First-principles data

At the HSE06 on r²SCAN+rVV10 geometries level, the rutile phase of TiO2 ((100) film strained 50% of the way to the lattice of RuO2, space group Pnn2) (remark: not checked against measurements) shows a calculated E_gap of 3.4 eV.

At the r²SCAN level, non-polar orthorhombic (Pbcn) Hf0.25Zr0.75O2 (stress-free, one quasi-random Zr24Hf8O64 cell) shows a calculated E_gap of 5.0 eV.

At the HSE06 on r²SCAN+rVV10 geometries level, HfO2:(Ta,N) in the polar Pca2₁ phase, 12.5% cation-site Ta and 6.25% anion-site N (mechanically free, single SQS configuration Hf28Ta4O60N4, uniform polarization flip, spacer layers turn polar and polar layers turn into spacers) shows a calculated E_gap (at the transition state) of 4.5 eV.

According to DFT-LDA, polar orthorhombic (Pca21) Hf0.5Zr0.5O2 with Al on 3.12% of the cation sites and Ta on 3.12% of the cation sites (stress-free, one quasi-random Hf15Zr15AlTaO64 cell) (remark: not checked against measurements) has a calculated E_gap (counting any defect levels) of 3.6 eV.

At the HSE06 on r²SCAN+rVV10 geometries level, polar orthorhombic (Pca21) Hf0.5Zr0.5O2 with Al on 6.25% of the cation sites and compensating vacancies on 1.56% of the O sites (stress-free, one quasi-random Hf15Zr15Al2O63 cell, uniform polarization reversal with the polar and spacer layers swapping roles) shows a calculated E_gap (at the transition state) of 5.3 eV.

At the HSE06 on r²SCAN+rVV10 geometries level, monoclinic (P21/c) HfO2 with Ca on 6.25% of the cation sites and compensating vacancies on 3.12% of the O sites (clamped to the polar phase's (001) plane at 0% biaxial strain, in its own lowest orientation, one quasi-random Hf30Ca2O62 cell) (remark: not checked against measurements) shows a calculated E_gap (counting any defect levels) of 5.1 eV.

At the r²SCAN level, tetragonal (P42/nmc) HfO2 with In on 3.12% of the cation sites and Ta on 3.12% of the cation sites (stress-free, one quasi-random Hf30InTaO64 cell) (remark: not checked against measurements; the tetragonal cell has distorted in this method) shows a calculated E_gap (counting any defect levels) of 4.4 eV.

At the DFT-LDA level, the layered hexagonal polymorph of ZnO with its layers kept planar (in-plane cell vectors of the wurtzite phase's (0001) plane scaled by -1% biaxial strain) (remark: the same calculation in HSE06 missed its lab check) shows a calculated E_gap of 1.1 eV.

According to HSE06 on r²SCAN+rVV10 geometries, cation-codoped polar orthorhombic ZrO2 containing Lu (6.25% of cation sites) and Nb (6.25% of cation sites) (mechanically free, single SQS configuration Zr28Lu2Nb2O64, uniform polarization flip, spacer layers turn polar and polar layers turn into spacers) (remark: the band's highest image may be no saddle; another path to the same state is lower) has a calculated E_gap (at the transition state) of 5.2 eV.

At the HSE06 on r²SCAN+rVV10 geometries level, GaN:Zn,Hf (12.5 and 12.5 cat%, respectively), layered hexagonal structure with the layers fixed flat (stress-free, Ga36Zn6Hf6N48 SQS supercell, one configuration) (remark: this method missed its lab check) shows a calculated E_gap (counting any defect levels) of 2.2 eV.

According to HSE06 on r²SCAN+rVV10 geometries, Er-substituted wurtzite AlN (25% cation-site substitution) (cell relaxed to zero stress, single Al36Er12N48 SQS, lowest-energy polarization inversion path found with no imposed uniformity, 48 f.u.) (remark: 4f levels left out) has a calculated E_gap (at the transition state) of 3.8 eV.

According to HSE06 on r²SCAN+rVV10 geometries, polar orthorhombic (Pca21) Hf0.5Zr0.5O2 with Ti on 6.25% of the cation sites ((001) film at -2% biaxial strain, one quasi-random Hf15Zr15Ti2O64 cell) (remark: not checked against measurements) has a calculated E_gap (counting any defect levels) of 4.7 eV.

At the GGA-PBEsol level, Gd-doped polar orthorhombic ZrO2 (Pca2₁) with Gd on 6.25% of cation sites and charge-compensating vacancies on 1.56% of O sites (coherent with the (001) plane of the polar phase at -2% biaxial strain, in its own most stable orientation, one SQS supercell (Zr30Gd2O63)) (remark: not checked against measurements; 4f levels left out) shows a calculated E_gap (counting any defect levels) of 3.5 eV.

At the HSE06 on r²SCAN+rVV10 geometries level, a bilayer of MoSSe (S-Mo-Se from the bottom) on MoSe2 in AbA CaC stacking (sites lettered from the bottom, anions in capitals, strained to a common lattice) (remark: not checked against measurements) shows a calculated E_gap of 1.1 eV.

At the GGA-PBEsol level, the planar-constrained layered hexagonal phase of AlN with 2.08% of the cations replaced by Mg and 2.08% of the anions by O (stress-free, Al47MgN47O SQS supercell, one configuration) (remark: the same calculation in HSE06 missed its lab check) shows a calculated E_gap (counting any defect levels) of 3.3 eV.

According to HSE06 on r²SCAN+rVV10 geometries, Y,Sc-codoped polar orthorhombic (Pca2_1) ZrO2 with Y on 3.12% and Sc on 3.12% of the cation sites and compensating vacancies on 1.56% of the O sites (cell relaxed to zero stress, single Zr30YScO63 SQS, lowest-energy polarization inversion path found with no imposed uniformity, 32 f.u.) has a calculated E_gap (at the transition state) of 5.3 eV.